DFT results

formula  symmetry  case  method  result
RuMoN2  R-3m  -  WC  density of states within about 0.2 eV of the Fermi level 0.685 states/eV per atom; mean Fermi velocity 4.664 10⁵ m/s
C2NbSi  P6_3mc  pressurized to 5 GPa  DFT-PBEsol  density of states within about 0.2 eV of the Fermi level 0.413 states/eV per atom
B2 AlRu  -  under uniaxial strain of +2.4% in the [001] direction  DFT-PBE  density of states within about 0.2 eV of the Fermi level 0.809 states/eV per atom; mean Fermi velocity 5.418 10⁵ m/s; energy relative to the unstrained cell 5.232 meV/atom; uniaxial stress, positive in tension 5.100 GPa
γ-CuTi  -  under uniaxial strain of +0.75% in the [110] direction  DFT-PBEsol  density of states within about 0.2 eV of the Fermi level 0.602 states/eV per atom; mean Fermi velocity 3.900 10⁵ m/s; energy relative to the unstrained cell 0.360 meV/atom